Calculated properties

Within transition-state theory on optB88-vdW//r2SCAN+rVV10, the reaction Ru(tmm)(CO)3 → Ru(tmm)(CO)2* + CO* (Ru(tmm)(CO)3 = tricarbonyl(trimethylenemethane)ruthenium) at a full inhibitor layer of acetic acid (bound by AcOH → C2H3O2* + ½ H2; 7.4 per nm²), less one molecule per cell, on clean W(110) (A = 1.48 nm², P = 10 Pa) (remark: not checked against measurements; a lower path may exist; an unconfirmed saddle; the inhibitors move aside, over an unknown barrier; with estimated vibrations) is found to have an activation energy for reaction out of the adsorbed state from the Arrhenius equation at 250 °C of 2.08 eV, a log10 k_fwd (k_fwd in s⁻¹, adsorbed reactant) at 250 °C of -9.6, a log10(k_−1/s⁻¹) for the reverse step at 250 °C of -7.6 and a log10 of the reaction probability per surface collision at 250 °C of -24.3.

The reaction [C2H2N3]* + MoO2Cl2 → Cl* + [C2H2N3]MoO2Cl at a full inhibitor layer of 1,2,4-triazole (bound by triazole + OH* → C2H2N3* + H2O; 3.4 per nm²) on amorphous SiO2 with 4.1 OH per nm² (1.45 nm² cell, gas at 10 Pa) was studied in transition-state theory on optB88-vdW//r2SCAN+rVV10 (remark: not checked against measurements; from a constrained structure, not a true saddle; one patch of a glass that a learned potential made; the slab has a lower form; with estimated vibrations), where its activation energy for reaction out of the adsorbed state from the Arrhenius equation at 400 °C equals 1.74 eV, its log10 k_fwd (k_fwd in s⁻¹, adsorbed reactant) at 400 °C equals 0.2, its log10(k_−1/s⁻¹) for the reverse step at 400 °C equals 5.8 and its log10 of the reaction probability per surface collision at 400 °C equals -9.9.

Within transition-state theory on HSE06-D3(BJ)//r2SCAN+rVV10, the reaction [C2H5O]* + Mo(CO)6 → [C2H5O]Mo(CO)5* + CO at a full inhibitor layer of ethanol (bound by EtOH + OH* → C2H5O* + H2O; 5.4 per nm²), less one molecule per cell, on a-Al2O3 (7.2 OH/nm²) (A = 1.11 nm², P = 10 Pa) (remark: not checked against measurements; one patch of a glass that a learned potential made; the slab has a lower form; with estimated vibrations) is found to have an activation energy for reaction out of the adsorbed state from the Arrhenius equation at 250 °C of 1.94 eV, a log10 k_fwd (k_fwd in s⁻¹, adsorbed reactant) at 250 °C of -5.6, a log10(k_−1/s⁻¹) for the reverse step at 250 °C of 6.6 and a log10 of the reaction probability per surface collision at 250 °C of -16.2.

Within transition-state theory on rev-vdW-DF2//r2SCAN+rVV10, the reaction [C4H9O3P]H* + Hf(NMe2)4 → [C4H9O3P]Hf(NMe2)3* + HNMe2 (Hf(NMe2)4 = tetrakis(dimethylamido)hafnium) at a full inhibitor layer of butylphosphonic acid (bound by BuPO3H2 → PC4H10O3* + ½ H2; 5.4 per nm²), less one molecule per cell, on clean Cu(111) (A = 1.48 nm², P = 10 Pa) (remark: not checked against measurements; the reference layer relaxed to a lower form; with estimated vibrations) is found to have an activation energy for reaction out of the adsorbed state from the Arrhenius equation at 250 °C of 1.62 eV, a log10 k_fwd (k_fwd in s⁻¹, adsorbed reactant) at 250 °C of -5.7, a log10(k_−1/s⁻¹) for the reverse step at 250 °C of 12.9 and a log10 of the reaction probability per surface collision at 250 °C of -21.4.

Within transition-state theory on r2SCAN+rVV10, the reaction N-H* + MoO2Cl2 → N-MoO2Cl* + HCl at a full inhibitor layer of CF3C2H4SH (bound by CF3C2H4SH + NH2* → C3H4SF3* + NH3; 3.4 per nm²), less one molecule per cell, on amorphous Si3N4 with 4.3×10¹⁴ cm⁻² NH2 and 4.3×10¹⁴ cm⁻² NH (A = 1.16 nm², P = 10 Pa) (remark: not checked against measurements; a lower path may exist; its edge-sharing tetrahedra may be unusually reactive; one patch of a glass that a learned potential made; the reference layer relaxed to a lower form; the slab has a lower form; with estimated vibrations) is found to have an activation energy for reaction out of the adsorbed state from the Arrhenius equation at 400 °C of 1.04 eV, a log10 of the frequency factor for reaction of the adsorbed molecule in s⁻¹ at 400 °C of 13.2, a log10 k_fwd (k_fwd in s⁻¹, adsorbed reactant) at 400 °C of 5.4, a log10(k_−1/s⁻¹) for the reverse step at 400 °C of 11.4 and a log10 of the reaction probability per surface collision at 400 °C of -6.5.

Within transition-state theory on r2SCAN+rVV10, the reaction MoCp2H2 → C10H11Mo* + H* (by C-H scission; MoCp2H2 = bis(cyclopentadienyl)dihydridomolybdenum) at a full inhibitor layer of butanethiol (bound by BuSH → C4H9S* + ½ H2; 5.9 per nm²), less one molecule per cell, on bare Mo(110) (1.54 nm² cell, gas at 10 Pa) (remark: not checked against measurements; from a constrained structure, not a true saddle; the inhibitors move aside, over an unknown barrier; the top may be a constrained point on the way into the layer; with estimated vibrations) is found to have an activation energy for reaction out of the adsorbed state from the Arrhenius equation at 250 °C of 1.14 eV, a log10 of the frequency factor for reaction of the adsorbed molecule in s⁻¹ at 250 °C of 12.1, a log10 k_fwd (k_fwd in s⁻¹, adsorbed reactant) at 250 °C of 1.1, a log10(k_−1/s⁻¹) for the reverse step at 250 °C of 6.6 and a log10 of the reaction probability per surface collision at 250 °C of -12.3.

Within transition-state theory on rev-vdW-DF2//r2SCAN+rVV10, the reaction HfCp2Cl2 → Hf(C5H5)2Cl* + Cl* (HfCp2Cl2 = dichlorobis(cyclopentadienyl)hafnium) at a full inhibitor layer of (dimethylamino)trimethylsilane (bound by SiMe3(NMe2) → SiC5H14N* + ½ H2; 1.9 per nm²), less one molecule per cell, on clean Ru(0001) (A = 1.57 nm², P = 10 Pa) (remark: not checked against measurements; from a constrained structure, not a true saddle; with estimated vibrations) is found to have an activation energy for reaction out of the adsorbed state from the Arrhenius equation at 250 °C of 0.55 eV, a log10 k_fwd (k_fwd in s⁻¹, adsorbed reactant) at 250 °C of 7.8, a log10(k_−1/s⁻¹) for the reverse step at 250 °C of 7.7 and a log10 of the gross forward rate per site in s⁻¹ at 250 °C, not corrected for the reverse reaction of 4.1.

Within transition-state theory on rev-vdW-DF2//r2SCAN+rVV10, the reaction O-H* + Ti(NMe2)4 → O-Ti(NMe2)3* + HNMe2 (Ti(NMe2)4 = tetrakis(dimethylamido)titanium) at a full inhibitor layer of bis(dimethylamino)dimethylsilane (bound by SiMe2(NMe2)2 + H* → SiC4H12N* + C2H7N; 2.0 per nm²) on a-TiO2 (4.1 OH/nm²) (A = 1.46 nm², P = 10 Pa) (remark: not checked against measurements; one patch of a glass that a learned potential made; with estimated vibrations) is found to have an activation energy for reaction out of the adsorbed state from the Arrhenius equation at 250 °C of 0.61 eV, a log10 k_fwd (k_fwd in s⁻¹, adsorbed reactant) at 250 °C of 3.0, a log10(k_−1/s⁻¹) for the reverse step at 250 °C of 11.3 and a log10 of the reaction probability per surface collision at 250 °C of -9.5.

The reaction [C2H6N]* + MoO2Cl2 → Cl* + [C2H6N]MoO2Cl at a full inhibitor layer of (dimethylamino)trimethylsilane (bound by SiMe3(NMe2) → SiC3H9* + C2H6N*; 0.8 per nm²) on bare amorphous HfO2 (1.19 nm² cell, gas at 10 Pa) was studied in transition-state theory on HSE06-D3(BJ)//r2SCAN+rVV10 (remark: not checked against measurements; from a constrained structure, not a true saddle; one patch of a glass that a learned potential made; with estimated vibrations), where its activation energy for reaction out of the adsorbed state from the Arrhenius equation at 400 °C equals 1.36 eV, its log10 k_fwd (k_fwd in s⁻¹, adsorbed reactant) at 400 °C equals 3.0 and its log10 of the reaction probability per surface collision at 400 °C equals -1.8.

Within transition-state theory on HSE06-D3(BJ)//r2SCAN+rVV10, the reaction Mo(CO)6 → Mo(CO)5* + CO on Cl-terminated Si(100)-(2×1), one Cl per surface dimer atom (A = 1.18 nm², P = 10 Pa) (remark: r2SCAN+rVV10 missed its lab check on sticking probabilities) is found to have an activation energy for reaction out of the adsorbed state from the Arrhenius equation at 250 °C of 1.49 eV, a log10 k_fwd (k_fwd in s⁻¹, adsorbed reactant) at 250 °C of -0.8, a log10(k_−1/s⁻¹) for the reverse step at 250 °C of 7.4 and a log10 of the reaction probability per surface collision at 250 °C of -14.6.

Within transition-state theory on rev-vdW-DF2//r2SCAN+rVV10, the reaction [C2H5O]* + HfCl4 → Cl* + [C2H5O]HfCl3 at a full inhibitor layer of ethanol (bound by EtOH → C2H5O* + ½ H2; 5.4 per nm²), less one molecule per cell, on bare Co(0001) (1.47 nm² cell, gas at 10 Pa) (remark: not checked against measurements; from a constrained structure, not a true saddle; the reference layer relaxed to a lower form; the top may be a constrained point on the way into the layer; with estimated vibrations) is found to have an activation energy for reaction out of the adsorbed state from the Arrhenius equation at 250 °C of 0.44 eV, a log10 k_fwd (k_fwd in s⁻¹, adsorbed reactant) at 250 °C of 9.4 and a log10 of the reaction probability per surface collision at 250 °C of -5.3.

Within transition-state theory on optB88-vdW//r2SCAN+rVV10, the reaction [C6H6N]* + MoCl5 → Cl* + [C6H6N]MoCl4* at a full inhibitor layer of aniline (bound by aniline + OH* → C6H6N* + H2O; 3.9 per nm²) on a-Ta2O5 (4.7 OH/nm²) (A = 1.27 nm², P = 10 Pa) (remark: not checked against measurements; from a constrained structure, not a true saddle; its electronic state is in doubt; one patch of a glass that a learned potential made; the adsorbed precursor is ionized, so this holds only at about one per cell; the slab has a lower form; the top may be a constrained point on the way into the layer; with estimated vibrations) is found to have an activation energy for reaction out of the adsorbed state from the Arrhenius equation at 400 °C of 0.71 eV, a log10 k_fwd (k_fwd in s⁻¹, adsorbed reactant) at 400 °C of 7.4 and a log10 of the gross forward rate per site in s⁻¹ at 400 °C, not corrected for the reverse reaction of 1.2.